Computed values

With DFT (PBEsol), we obtain for P3SiZr2 in P-4m2 a bulk modulus K of 139 GPa.
With hybrid DFT (HSE06), we obtain for AlInPt2Zn4 in P-6m2 a bulk modulus K of 119 GPa.
Calculations on Na2SnGeI6 in R3 with DFT (PBEsol) yield a bulk modulus K of 19 GPa.
With EAM (force field), we obtain for Al2Ni5 in R-3m a bulk modulus K of 118 GPa.
Calculations on AgGaHg2Te4 in I-42m with DFT (PBEsol) yield a bulk modulus K of 45 GPa.
With rVV10, we obtain for In3GaSb4Se4 in Cm a bulk modulus K of 22 GPa.
Calculations on AsBiLu2O8 in C2 with SevenNet-0 (machine-learned potential) yield a bulk modulus K of 135 GPa.
Calculations on Sc2Ga3N5 in Imm2 with DFT (PBEsol) yield a bulk modulus K of 166 GPa.
Calculations on Sc2Se3 in C2/m with DFT-LDA yield a bulk modulus K of 63 GPa.
Calculations on PbSe4Sr3 in P4/mmm with SevenNet-0 (machine-learned potential) yield a bulk modulus K of 41 GPa.
Calculations on FeInPt2 in P4/mmm with DFT (PBEsol) (remark: not the ground state) yield a bulk modulus K of 193 GPa.
With SevenNet-0 (machine-learned potential), we obtain for GeNiSr2 in R3m a bulk modulus K of 14 GPa.